When TaNbN2 (space group P3m1) (at 2.5 GPa) is calculated with DFT-r2SCAN, the unit-cell edge length a is 3.142 Å, the lattice parameter c is 18.14 Å, the ρ<sub>calc</sub> is 9.695 g/cm^3, the average nearest-neighbour interatomic distance is 1.967 Å, the shortest center-to-vertex distance in the N coordination polyhedron is 1.952 Å and the longest center-to-vertex distance in the N coordination polyhedron is 2.109 Å. When trigonal TaMoS<sub>2</sub>Te<sub>2</sub> (space group P3m1, no. 156) is calculated with LDA+SOC, the density of electronic states g(E) within roughly 0.2 eV on either side of the Fermi level is 0.504 states/eV per atom. When orthorhombic KLaHf<sub>2</sub>O<sub>6</sub> (space group Pmm2, no. 25) is calculated with DFT-PBEsol, the E<sub>f</sub> is -3.37 eV/atom. We ran DFT-PBE on trigonal TaNbC (space group P3m1, no. 156) (P3m1 atomic arrangement with 40% mixed pairs) and found that its unit-cell edge length a is 3.127 Å, its lattice parameter c is 24.88 Å, its ρ<sub>calc</sub> is 11.27 g/cm^3 and its average nearest-neighbour interatomic distance is 2.195 Å. When HfSnO4 (space group P4/mmm) (at 12 GPa) is calculated with PET-OMat-S+D3(BJ) (machine-learned potential), the average volume per atom is 10.5 Å^3/atom. We ran DFT-PBE on rhombohedral Sc<sub>6</sub>InN<sub>7</sub> (space group R-3m, no. 166) (remark: doubtful: the gap is so narrow that the bands may be inverted) and found that its CBM effective mass is 0.33 m₀. We ran DFT-r2SCAN on HfNbO4 (space group P-4m2) (+2% [001] uniaxial strain) and found that its density of electronic states g(E) within roughly 0.2 eV on either side of the Fermi level is 0.660 states/eV per atom. When Ti5W3C4 (space group R3m) (-0.5% biaxial strain in the (0001) plane) is calculated with DFT-PBEsol, the density of electronic states g(E) within roughly 0.4 eV on either side of the Fermi level is 0.673 states/eV per atom, the energy difference ΔE with respect to the unstrained lattice is 0.822 meV per atom and the ⟨σ<sub>∥</sub>⟩ (tension positive) is -2.064 GPa. When Sr2FeNbO6 (space group P4/mmm) is calculated with DFT (LDA) (remark: not the ground state), the density of electronic states g(E) within roughly 0.2 eV on either side of the Fermi level is 0.278 states/eV per atom, the electron spin polarization in an energy window around E<sub>F</sub> is -42.72 % and the largest atomic spin magnetic moment is 2.855 Bohr magnetons. When cubic antiperovskite Ca<sub>3</sub>NSb is calculated with DFT-PBEsol, the C<sub>44</sub> is 52.19 GPa, the ν (Hill average) is 0.168, the longitudinal wave velocity of the polycrystalline aggregate is 5.905 km/s, the transverse elastic wave velocity in the polycrystal is 3.730 km/s and the Debye temperature derived from elastic moduli is 434.3 K. We ran DFT-r2SCAN on orthorhombic Ru<sub>3</sub>RhCo<sub>2</sub>Al<sub>6</sub> (space group Cmmm, no. 65) (+1.6% biaxial strain parallel to (001)) and found that its density of electronic states g(E) within roughly 0.4 eV on either side of the Fermi level is 0.529 states/eV per atom and its ⟨σ<sub>∥</sub>⟩ (tension positive) is 6.410 GPa. When Nb3MoO6 (space group R3) is calculated with rSCAN, the density of electronic states g(E) within roughly 0.2 eV on either side of the Fermi level is 0.648 states/eV per atom.